DFT results

At the HSE06 level, CuNbOCl4 (P4/n) shows a calculated E_gap of 1.67 eV. According to r²SCAN, GaPO4 (I-4) has an average electron effective mass of 0.56 m_e. According to an optimally tuned hybrid (PBE-based), In3Se3Br (P3m1) has an optimally tuned αSR of 47.2 % and a Wannier spread Ω of the orbital used for tuning of 1.70 Å². According to r2SCAN+rVV10, Na2PtTe (Cmcm) has an atomic volume of 23.4 Å3/atom. According to GGA-PBEsol, LiBi2SbO6 (R3) has a net magnetization of 0.00 Bohr magnetons per atom. According to evGW0 from r2SCAN, Cs2NaAsO4 (P2_1/m) has an Eg^dir (evGW₀) of 7.34 eV. According to Boltzmann equation in PET-MAD, on a structure that the potential relaxed and DFT didn't, CaBe2As2 (P-3m1) (temperature: 300) has an off-diagonal share of the lattice thermal conductivity at 300 K in an MLIP-based BTE calculation of 0.0 %, a relative contribution of four-phonon processes to the scattering of heat-carrying modes at 300 K, from the Boltzmann transport equation with a machine-learned potential of 14 % and a κ-weighted median phonon MFP (MLIP, BTE, 300 K) of 47.3 nm. At the r²SCAN level, ZrTi4Tc3 (P4/mmm) shows an atomic volume of 16.3 Å3/atom. According to rev-vdW-DF2, Cd(OCN)2 (P-3m1) has an atomic volume of 15.0 Å3/atom. At the r2SCAN+D4 level, Y2Bi2Te3 (R-3m) shows a calculated E_gap of 0.00 eV. According to HSE06, Ca2MgF6 (P312) has a calculated Eg (direct) of 9.12 eV. At the r²SCAN level, NaCuThTeS2 (Cmcm) shows a ΔHf of -1.43 eV/atom. According to r²SCAN, RhBe (Pm-3m) has a ρ_calc of 8.80 g/cm³, an E_compound − E_competing phases of -70 meV atom⁻¹, a cohesive energy of 5.25 eV/atom and an electronic density of states at the Fermi level N(EF) of 0.62 per eV per atom. Experiment gives it a density of 9.036 g/cm³ (X-ray density). According to r2SCAN+rVV10, RbAg3TeSe (C2/m) has a net magnetization of 0.00 Bohr magnetons per atom. According to r²SCAN, Nb2Pd (Fmmm) has a ρ_calc of 9.64 g/cm³, a cohesive energy of 5.90 eV/atom and an electronic density of states at the Fermi level N(EF) of 0.661 per eV per atom. At the r²SCAN level, AcBiTe (I4/mmm) (face: (0 0 1)) shows a surface energy of the most stable (001) termination of 0.37 J/m2 and a work function Φ of the (001) surface (lowest-energy termination) of 5.19 eV. According to r2SCAN+rVV10, LiSnI3 (Imm2) has an atomic volume of 35.6 Å3/atom. According to r²SCAN, NaBaNiGe (Cmcm) has a ΔHf of -0.37 eV/atom. According to DD-RSH-CAM, CaMg5P4 (P-3m1) has a calculated Eg^dir − Eg (DD-RSH-CAM) of 0.76 eV. According to rev-vdW-DF2, Rb4Te (R-3m) has a ΔHf of -0.54 eV/atom. At the r2SCAN+rVV10 level, ThPo (P63/mmc) shows a calculated E_gap of 0.00 eV. At the r2SCAN+rVV10 level, rock-salt sodium fluoride (Fm-3m) shows a net magnetization of 0.00 Bohr magnetons per atom. According to phonons alone in r2SCAN, at 300 K, NiCd4 (Im-3m) has a r2SCAN electron mean free path at 300 K of 16.4 nm. According to r2SCAN, for the best-conducting or the mean polarisation, CaZnPb (P63mc) (remark: above a zero of ε1 at 0.33 eV that is too damped to count) has a lowest plasmon energy ħω_p (highest-conductivity or averaged polarization) of 11.59 eV. According to r2SCAN+rVV10, NaAuBr4 (I4/mcm) has a net magnetization of 0.00 Bohr magnetons per atom. At the r2SCAN+rVV10 level, titanium oxyfluoride (Cmcm) shows a ρ_calc of 3.68 g/cm³ and a cohesive energy of 5.93 eV/atom. As measured, TiOF2 (cubic, Pm-3m) has a density of 3.09 g/cm³ (X-ray diffraction). At the HSE06 level, SrMgSn2O6 (R3) shows a calculated Eg (direct) of 4.31 eV. At the HSE06 level, Ba2Ca(BO3)2 (R-3m) shows a calculated E_gap of 6.01 eV. At the r2SCAN+U level, sodium iron trifluoride (Cc) shows a ρ_calc of 3.61 g/cm³ and an E_compound − E_competing phases of 9 meV atom⁻¹. At the r²SCAN level, LiPt2Ga4 (R-3m) shows a ρ_calc of 10.31 g/cm³, an E_compound − E_competing phases of -13 meV atom⁻¹, a cohesive energy of 4.13 eV/atom and an electronic density of states at the Fermi level N(EF) of 0.32 per eV per atom. According to r2SCAN+rVV10, AsSeI (P3m1) has a calculated Kane energy at the minimum direct band gap of 2.22 eV. According to r2SCAN with independent particles and G0W0's gap, Hg8Sb3O4F15 (P-1) (gap: G0W0, wavelength: 589, thickness: 500) has a variation of the optical absorption onset with polarisation of 0.28 eV, an abs. coeff. (589 nm) of 0.00 per μm, a theoretical maximum solar cell efficiency for a film 500 nm thick of 0.0 %, a high-frequency dielectric constant ε∞ in the independent-particle approximation of 3.29 and an Abbe value of 21.7.